Formula  Space group  Case  Functional  Remark  Result
cubic ZrC  Fm-3m  platinum impurity atoms dissolved, rich limits from the elemental reference phases or the onset of spontaneous vacancy formation, neglecting secondary compound phases  PBEsol on r2SCAN geometries  not checked against measurements  Zr-rich equilibrium activation enthalpy of interstitial diffusion, with its most stable site as the zero of energy 6.03 eV; C-rich equilibrium activation enthalpy of interstitial diffusion, with its most stable site as the zero of energy 5.39 eV
cubic RuSi  Pm-3m  silver impurity atoms dissolved, rich limits from the elemental reference phases or the onset of spontaneous vacancy formation, neglecting secondary compound phases  RPBE on r2SCAN geometries  not checked against measurements; this route is in doubt  Ru-rich equilibrium activation enthalpy of interstitial diffusion, with its most stable site as the zero of energy 7.37 eV; Si-rich equilibrium activation enthalpy of interstitial diffusion, with its most stable site as the zero of energy 6.90 eV